Computed values

According to r2SCAN+rVV10, a freestanding HfO2 membrane with (100) faces and 12 cation layers, derived from the polar oIII polymorph (Pca2_1) (polar axis c, bare) (remark: not checked against measurements) has a mean bond length of O bound to 2 cations (at the surface) of 2.01 Å, a mean Bader charge of O bound to 2 cations (at the surface) of -1.27 e, a mean bond length of O bound to 3 cations (at the surface) of 2.07 Å, a mean Bader charge of O bound to 3 cations (at the surface) of -1.30 e, a mean bond length of O bound to 4 cations (at the surface) of 2.22 Å and a mean Bader charge of O bound to 4 cations (at the surface) of -1.34 e.
At the r2SCAN+rVV10 level, a freestanding (100)-oriented monoclinic Hf0.5Zr0.5O2 (P21/c) thin film with a thickness of 3 cation layers (Hf and Zr in alternate planes, bare) (remark: not checked against measurements; it may have no barrier to the lower form; only metastable) shows a mean bond length of O bound to 2 cations (at the face with the lower vacuum level) of 1.98 Å, a mean Bader charge of O bound to 2 cations (at the face with the lower vacuum level) of -1.26 e, a mean bond length of O bound to 3 cations (at the face with the lower vacuum level) of 2.16 Å and a mean Bader charge of O bound to 3 cations (at the face with the lower vacuum level) of -1.36 e.
According to r2SCAN+rVV10, an antipolar Pbca ZrO2 (001) slab in vacuum (6 cation layers) (indexed on a 10.1 × 5.3 × 5.1 Å cell, with 2 H2O taken up on each face per 53 Å² cell) (remark: not checked against measurements) has a mean bond length of O bound to 2 cations (at the surface) of 1.99 Å, a mean Bader charge of O bound to 2 cations (at the surface) of -1.28 e, a mean bond length of O bound to 3 cations (at the surface) of 2.10 Å, a mean Bader charge of O bound to 3 cations (at the surface) of -1.31 e, a mean bond length of O bound to 4 cations (at the surface) of 2.21 Å and a mean Bader charge of O bound to 4 cations (at the surface) of -1.35 e.